Computed values

Crystal  Space group  Theory  Bulk modulus B [GPa]
AuZr3N  Pm-3m  PET-OMat-S (machine-learned potential)  158
Zn4SeTeS2  Cm  PBEsol  65
Ni6Ge2Si  P-62m  MACE-MPA-0 (machine-learned potential)  180
ZnHgBe2S4  Cm  PBEsol  78
Ru3Cr  P63/mmc  PBEsol  327
Ti5ZrGe3  Amm2  SevenNet-l3i5 (machine-learned potential)  122
CaSrGeO4  Cmcm  MACE-MPA-0 (machine-learned potential)  130
RhFeBaP2  I-4m2  MACE-MPA-0 (machine-learned potential)  77
AuNaC2  P4/mmm  PET-OMat-S (machine-learned potential)  49
AuKRbBr4  Pmmm  r2SCAN  12
Zn2Cu2PdTi2  R-3m  r2SCAN  140
BaSr3CaZn  I4/mmm  PET-OMat-S (machine-learned potential)  14
FePt2Ni  C2/m  r2SCAN  231
Zr8Ga3Co  P422  MACE-MPA-0 (machine-learned potential)  95
CuZnAg4La8Mg2  P2/m  PBEsol  51
Zr3ZnIn2  P4/mmm  PBEsol  107
Pd3B2  R-3c  PET-OMAD-S (machine-learned potential)  213
SnGa6Cu3Ca3Si2  C2  PET-OMAD-S (machine-learned potential)  67
Ni6Co5Al  Immm  MACE-MPA-0 (machine-learned potential)  199
PtMo3Se2S2Te4  Cm  PET-MAD-S 1.6 (machine-learned potential)  64
InBPSb  P3m1  HSE06  78
PdTi2Si2  P4/mbm  PBEsol  170
PtCu3Ni4Co2  C2  PET-OMat-S (machine-learned potential)  185
ZnSrGe  P-6m2  PET-OMat-S (machine-learned potential)  43
ZnSr2O3  C2/c  MACE-MPA-0 (machine-learned potential)  73
Zn3NiZr  P21/m  PET-OMat-S (machine-learned potential)  106
Al3In2P3As2  Imm2  PBEsol  73
YScGa2O6  P-3  MACE-MPA-0 (machine-learned potential)  164
BiAuBaSe3  P21/m  PBEsol  41
AgBi2F8  C2/m  SevenNet-0 (machine-learned potential)  34
Nb5Te4  I4/m  PBEsol  103
ordered Sr0.5Ca0.5Sn3  R-3m  PET-MAD-S 1.6 (machine-learned potential)  34